DFT results

| Compound | Method | Remark | Thermochemical threshold energy at 0 K [eV] |
|---|---|---|---|
| gas-phase electron-impact dissociative ionization FeF(CO)4 + e⁻ → CO⁺ + FeF(CO)3 + 2e⁻ | r2SCAN-D4//ωB97X-D3(BJ) | not checked against measurements; a ground state's spin is unsure | 15.08 |
| the gas-phase ion-pair formation e⁻ + MgH(OH) → Mg(OH)⁺ + H⁻ + e⁻ | CCSD(T)//ωB97X-D3(BJ) | not checked against measurements | 9.63 |
| gas-phase dissociative ionization e⁻ + Ta(NtBu)F → TaF⁺ + NtBu + 2 e⁻ | B2GP-PLYP-D3(BJ)//ωB97X-D3(BJ) | not checked against measurements | 13.81 |
| the gas-phase dissociative ionization e⁻ + MgMe → Mg⁺ + CH3 + 2 e⁻ | r2SCAN-D4//ωB97X-D3(BJ) | not checked against measurements | 8.52 |
| the gas-phase dissociative ionization e⁻ + GaH2(NEtMe) → GaH2⁺ + NEtMe + 2 e⁻ | ωB97M-V//ωB97X-D3(BJ) | not checked against measurements | 10.32 |
| loss of H⁻ from InH2(OH) on gas-phase electron attachment to leave neutral InH(OH) | PBE0-D3(BJ)//ωB97X-D3(BJ) | not checked against measurements | 2.22 |
| the gas-phase dissociative electron attachment e⁻ + AlH2(PH3) → AlH(PH3) + H⁻ | r2SCAN-D4//ωB97X-D3(BJ) | not checked against measurements | 1.96 |
| gas-phase electron-impact dissociative ionization IrBr(CO) + e⁻ → CO⁺ + IrBr + 2e⁻ | ωB97M-V//ωB97X-D3(BJ) | not checked against measurements | 16.54 |
| gas-phase ion-pair formation e⁻ + InMe(vinyl) → InMe⁺ + C2H3⁻ + e⁻ | PBE0-D3(BJ)//ωB97X-D3(BJ) | not checked against measurements | 8.21 |
| gas-phase dissociative ionization e⁻ + Rh(NMe2)3 → Rh(NMe2)2⁺ + NMe2 + 2 e⁻ | PBE0-D3(BJ)//ωB97X-D3(BJ) | not checked against measurements; the double hybrid and the other functionals disagree; a ground state's spin is unsure | 8.99 |
| gas-phase dissociative electron attachment e⁻ + MgCpBr → MgBr + Cp⁻ | ωB97M-V//ωB97X-D3(BJ) | not checked against measurements | 1.84 |
| gas-phase dissociative ionization e⁻ + GaMe(OSiMe3) → Ga(OSiMe3) + CH3⁺ + 2 e⁻ | PBE0-D3(BJ)//ωB97X-D3(BJ) | not checked against measurements | 10.83 |
| gas-phase dissociative ionization e⁻ + ZrCp(NMe2) → ZrCp⁺ + NMe2 + 2 e⁻ | r2SCAN-D4//ωB97X-D3(BJ) | not checked against measurements | 9.10 |
| gas-phase electron-impact dissociative ionization e + InHI → InI⁺ + H + 2e | PBE0-D3(BJ)//ωB97X-D3(BJ) | not checked against measurements | 9.57 |
| the gas-phase dissociative electron attachment e⁻ + Si(O)HBr → Si(O)H + Br⁻ | ωB97M-V//ωB97X-D3(BJ) | not checked against measurements | 0.46 |
| gas-phase EI fragmentation pathway SbHF2 + e⁻ → SbF2 + H⁺ + 2e⁻ | ωB97M-V//ωB97X-D3(BJ) | not checked against measurements | 16.12 |